Within GW (G0W0 from r²SCAN), Sc2O2S [P63/mmc] (start: r²SCAN) is found to have a calculated energy gap of 3.87 eV. Nb2Sn5 [No. 127] was studied in r²SCAN+rVV10, where its calculated energy gap equals 0.00 eV. Within HSE06, LiGaGeO4 [No. 91] is found to have a calculated energy gap of 4.81 eV. Within r²SCAN, AcPt2Ga3 [No. 63] is found to have a calculated energy gap of 0.00 eV. Within HSE06, Zn2PtCl8 [No. 147] is found to have a calculated energy gap of 1.53 eV. BaLaSnS [Cmcm] was studied in r²SCAN, where its calculated energy gap equals 0.00 eV. Within HSE06, AlPaO4 [No. 88] is found to have a calculated energy gap of 4.59 eV. SrPrAl4 [No. 216] was studied in r²SCAN (remark: 4f levels left out), where its calculated energy gap equals 0.00 eV. calcite-type barium carbonate was studied in r²SCAN, where its calculated energy gap equals 4.84 eV. In experiments on YIr2 (Fd-3m), the band gap is 0 eV (a metal, no gap). Within GGA-PBE, C15 YIr2 [No. 227] is found to have a calculated energy gap of 0.00 eV. Pd8Ag2CAs [No. 123] was studied in r²SCAN, where its calculated energy gap equals 0.00 eV. Within HSE06, Hg2CdZnS4 [P-4m2] is found to have a calculated energy gap of 1.01 eV.